r²SCAN predicts that HgNbHSe2 (#187) (carriers: electrons, per-atom: 0.05) has a superconducting temperature with 0.05 electrons per atom in r2SCAN of 3.8 K, a superconducting temperature by anisotropic theory with 0.05 electrons per atom in r2SCAN of 4.0 K, an electron-phonon coupling λ with 0.05 electrons per atom in r2SCAN of 0.58 and a logarithmic mean energy of the phonons that couple with 0.05 electrons per atom in r2SCAN of 17.5 meV.